DFT results

[PBEsol] MgHgSe2 (C2/c): mean distance from the Se site to its 3 nearest neighbours = 2.589 Å